Simulation summary

[HSE06 (partly with r2SCAN force constants) + T-matrix and Boltzmann transport] cubic aluminum phosphide, phosphorus monovacancy (V_P), BTE-RTA, T = 300 K, q = +3, n_def = 1e20 cm⁻³, carrier-phonon scattering not included (remark: the same calculation in r2SCAN missed its lab check on dopants that give free carriers; the defect's scattering is probably a little low; a lower structure may have been missed; this charge state may not be the stable one): ν at 50% cumulative κL = 2.0 THz, cutoff phonon mean free path for 50% accumulation of κ_lat = 230 nm
[PBEsol (partly with r2SCAN force constants) + T-matrix and Boltzmann transport] 3C-silicon carbide (space group #216), substitutional Pb on the C site (Pb(C)), defect charge q = 0, n_def = 1 × 10^20 cm^-3, T = 300 K, RTA solution (remark: the same calculation in r2SCAN missed its lab check): ν at 50% cumulative κL = 5.8 THz, cutoff phonon mean free path for 50% accumulation of κ_lat = 110 nm
[r2SCAN + T-matrix and Boltzmann transport] MgO (space group Fm-3m), N on O's site, charge +1, 2 unpaired electrons, no free-carrier scattering, 1e20 defects/cm³, 300 K, relaxation-time approximation (remark: this method missed its lab check on dopants that give free carriers; the defect's scattering is probably a little low; leaves out scattering by the defect's spin or reorientation): ν at 50% cumulative κL = 6.2 THz, cutoff phonon mean free path for 50% accumulation of κ_lat = 26 nm
[HSE06 (partly with r2SCAN force constants) + T-matrix and Boltzmann transport] aluminum nitride (AlN), substitutional Sn on the Al site (Sn(Al)), BTE-RTA, T = 300 K, q = -1, n_def = 1e20 cm⁻³, carrier-phonon scattering not included (remark: the same calculation in r2SCAN missed its lab check on dopants that give free carriers; the defect's scattering is probably a little low): ν at 50% cumulative κL = 6.5 THz, cutoff phonon mean free path for 50% accumulation of κ_lat = 47 nm
[HSE06 (partly with r2SCAN force constants) + T-matrix and Boltzmann transport] alpha-alumina, substitutional Sb on the Al site (Sb(Al)), defect charge q = 0, n_def = 1 × 10^20 cm^-3, T = 300 K, RTA solution (remark: the same calculation in r2SCAN missed its lab check; may not be converged in the phonon mesh): ν at 50% cumulative κL = 5.0 THz, cutoff phonon mean free path for 50% accumulation of κ_lat = 34 nm
[PBEsol (partly with r2SCAN force constants) + T-matrix and Boltzmann transport] silicon (Si), H interstitial defect (H(i)), BTE-RTA, T = 300 K, q = -1, n_def = 1e20 cm⁻³, carrier-phonon scattering not included (remark: the same calculation in r2SCAN missed its lab check on dopants that give free carriers; from a small supercell, whose images affect the defect strongly): ν at 50% cumulative κL = 1.8 THz, cutoff phonon mean free path for 50% accumulation of κ_lat = 1200 nm
[r2SCAN + T-matrix and Boltzmann transport] monoclinic gallium oxide, oxygen monovacancy (V_O), O site with CN = 4, charge q = 0, n_def = 1×10²⁰ cm⁻³, T = 300 K, within the RTA (remark: this method missed its lab check; a lower structure may have been missed; this charge state may not be the stable one): ν at 50% cumulative κL = 2.1 THz, cutoff phonon mean free path for 50% accumulation of κ_lat = 77 nm
[PBEsol (partly with r2SCAN force constants) + T-matrix and Boltzmann transport] ZnInGaO4 (space group R3m), Na on Zn's site, ordered model, charge -1, no free-carrier scattering, 1e20 defects/cm³, 300 K, relaxation-time approximation (remark: the same calculation in r2SCAN missed its lab check on dopants that give free carriers; the defect's scattering is probably a little low; the change in the bonds probably reaches beyond the atoms calculated; the real, disordered material conducts heat much less well): ν at 50% cumulative κL = 1.6 THz, cutoff phonon mean free path for 50% accumulation of κ_lat = 210 nm
[HSE06 (partly with r2SCAN force constants) + T-matrix and Boltzmann transport] zincblende Ge0.5Si0.5, substitutional Se on the Ge site (Se(Ge)), ordered structure, +2 charge state, defect concentration 1×10²⁰ cm⁻³, 300 K, RTA, electron-phonon scattering neglected (remark: the same calculation in r2SCAN missed its lab check on dopants that give free carriers; from a small supercell, whose images affect the defect strongly; the real, disordered material conducts heat much less well): ν at 50% cumulative κL = 1.9 THz, cutoff phonon mean free path for 50% accumulation of κ_lat = 870 nm
[r2SCAN + T-matrix and Boltzmann transport] gallium arsenide (GaAs), substitutional Ca on the Ga site (Ca(Ga)), BTE-RTA, T = 300 K, q = -1, n_def = 1e20 cm⁻³, carrier-phonon scattering not included (remark: this method missed its lab check on dopants that give free carriers; the defect's scattering is probably a little low): ν at 50% cumulative κL = 2.2 THz, cutoff phonon mean free path for 50% accumulation of κ_lat = 86 nm
[HSE06 (partly with r2SCAN force constants) + T-matrix and Boltzmann transport] m-zirconia, substitutional As on the Zr site (As(Zr)), BTE-RTA, T = 300 K, q = -1, n_def = 1e20 cm⁻³, carrier-phonon scattering not included (remark: the same calculation in r2SCAN missed its lab check on dopants that give free carriers; the defect's scattering is probably a little low; the host's anharmonic force constants fit less well than usual): ν at 50% cumulative κL = 2.7 THz, cutoff phonon mean free path for 50% accumulation of κ_lat = 30 nm
[r2SCAN + T-matrix and Boltzmann transport] beta-silicon nitride, substitutional Mn on the Si site (Mn(Si)), defect density 1e20 cm-3, -2 charge state, 5 unpaired spins, 300 K, BTE-RTA, electron-phonon scattering not included (remark: this method missed its lab check on dopants that give free carriers; the defect's scattering is probably a little low; leaves out scattering by the defect's spin or reorientation; may not be converged in the phonon mesh; this method makes the pure crystal's conductivity far too high): ν at 50% cumulative κL = 2.6 THz, cutoff phonon mean free path for 50% accumulation of κ_lat = 540 nm
[r2SCAN + T-matrix and Boltzmann transport] c-boron arsenide, substitutional H on the As site (H(As)), q = -1, S = 1/2, H relaxed off-site, no electron-phonon scattering, defect density 1e20 cm⁻³, RTA at 300 K (remark: this method missed its lab check on dopants that give free carriers; leaves out scattering by the defect's spin or reorientation): ν at 50% cumulative κL = 2.0 THz, cutoff phonon mean free path for 50% accumulation of κ_lat = 450 nm
[PBEsol (partly with r2SCAN force constants) + T-matrix and Boltzmann transport] gallium phosphide (GaP), substitutional Na on the Ga site (Na(Ga)), BTE-RTA, T = 300 K, q = -2, n_def = 1e20 cm⁻³, carrier-phonon scattering not included (remark: the same calculation in r2SCAN missed its lab check on dopants that give free carriers; the defect's scattering is probably a little low): ν at 50% cumulative κL = 1.4 THz, cutoff phonon mean free path for 50% accumulation of κ_lat = 200 nm
[HSE06 (partly with r2SCAN force constants) + T-matrix and Boltzmann transport] zincblende boron phosphide (space group #216), H interstitial defect (H(i)), BTE-RTA, T = 300 K, q = -1, n_def = 1e20 cm⁻³, carrier-phonon scattering not included (remark: the same calculation in r2SCAN missed its lab check on dopants that give free carriers; from a small supercell, whose images affect the defect strongly): ν at 50% cumulative κL = 4.1 THz, cutoff phonon mean free path for 50% accumulation of κ_lat = 1000 nm
[HSE06 (partly with r2SCAN force constants) + T-matrix and Boltzmann transport] wurtzite beryllium oxide, substitutional N on the O site (N(O)), BTE-RTA, T = 300 K, q = -1, n_def = 1e20 cm⁻³, carrier-phonon scattering not included (remark: the same calculation in r2SCAN missed its lab check on dopants that give free carriers; the defect's scattering is probably a little low; the change in the bonds probably reaches beyond the atoms calculated): ν at 50% cumulative κL = 10 THz, cutoff phonon mean free path for 50% accumulation of κ_lat = 82 nm
[PBEsol (partly with r2SCAN force constants) + T-matrix and Boltzmann transport] aluminum arsenide (AlAs), substitutional F on the As site (F(As)), defect charge +2, F in a relaxed off-site position, scattering by free carriers excluded, 1e20 defects per cm³, at 300 K within the RTA (remark: the same calculation in r2SCAN missed its lab check on dopants that give free carriers; the defect's scattering is probably a little low): ν at 50% cumulative κL = 1.2 THz, cutoff phonon mean free path for 50% accumulation of κ_lat = 330 nm
[HSE06 (partly with r2SCAN force constants) + T-matrix and Boltzmann transport] gallium nitride (GaN), Al interstitial defect (Al(i)), BTE-RTA, T = 300 K, q = +3, n_def = 1e20 cm⁻³, carrier-phonon scattering not included (remark: the same calculation in r2SCAN missed its lab check on dopants that give free carriers; the defect's scattering is probably a little low): ν at 50% cumulative κL = 1.4 THz, cutoff phonon mean free path for 50% accumulation of κ_lat = 1300 nm
[PBEsol (partly with r2SCAN force constants) + T-matrix and Boltzmann transport] c-boron nitride, substitutional Si on the N site (Si(N)), defect density 1e20 cm-3, +2 charge state, 3 unpaired spins, 300 K, BTE-RTA, electron-phonon scattering not included (remark: the same calculation in r2SCAN missed its lab check on dopants that give free carriers; the defect's scattering is probably a little low; leaves out scattering by the defect's spin or reorientation; from a small supercell, whose images affect the defect strongly): ν at 50% cumulative κL = 6.4 THz, cutoff phonon mean free path for 50% accumulation of κ_lat = 460 nm
[PBEsol (partly with r2SCAN force constants) + T-matrix and Boltzmann transport] tetragonal rutile tin dioxide, substitutional Li on the Sn site (Li(Sn)), BTE-RTA, T = 300 K, q = -3, n_def = 1e20 cm⁻³, carrier-phonon scattering not included (remark: the same calculation in r2SCAN missed its lab check on dopants that give free carriers; the defect's scattering is probably a little low): ν at 50% cumulative κL = 2.3 THz, cutoff phonon mean free path for 50% accumulation of κ_lat = 58 nm
[HSE06 (partly with r2SCAN force constants) + T-matrix and Boltzmann transport] c-indium oxide, substitutional Ta on the In site (Ta(In)), 1 × 10²⁰ cm⁻³ defects in the +2 charge state on C2 indium sites, relaxation time approximation at 300 K, excluding phonon scattering by free carriers (remark: the same calculation in r2SCAN missed its lab check on dopants that give free carriers; the defect's scattering is probably a little low): ν at 50% cumulative κL = 1.4 THz, cutoff phonon mean free path for 50% accumulation of κ_lat = 120 nm
[HSE06 (partly with r2SCAN force constants) + T-matrix and Boltzmann transport] germanium (Ge), Si interstitial defect (Si(i)), defect charge q = 0, n_def = 1 × 10^20 cm^-3, T = 300 K, RTA solution (remark: the same calculation in r2SCAN missed its lab check; from a small supercell, whose images affect the defect strongly): ν at 50% cumulative κL = 0.93 THz, cutoff phonon mean free path for 50% accumulation of κ_lat = 1200 nm
[r2SCAN + T-matrix and Boltzmann transport] zinc-blende InP (space group F-43m), interstitial H, charge +1, no free-carrier scattering, 1e20 defects/cm³, 300 K, relaxation-time approximation (remark: this method missed its lab check on dopants that give free carriers; the defect's scattering is probably a little low; rough, as an atom is too loosely held to be harmonic): ν at 50% cumulative κL = 1.5 THz, cutoff phonon mean free path for 50% accumulation of κ_lat = 170 nm
[HSE06 (partly with r2SCAN force constants) + T-matrix and Boltzmann transport] carbon (C) (space group #227), substitutional S (S(C)), defect charge q = 0, n_def = 1 × 10^20 cm^-3, T = 300 K, RTA solution (remark: the same calculation in r2SCAN missed its lab check; from a small supercell, whose images affect the defect strongly; the force constants are rough): ν at 50% cumulative κL = 4.7 THz, cutoff phonon mean free path for 50% accumulation of κ_lat = 1800 nm